DFT results

- NaLi2F3 [P-3m1]: LDA (VWN) (remark: doubtful: it includes the strain energy of another functional's geometry) E − E(P2/m ordering) -25.41 meV per atom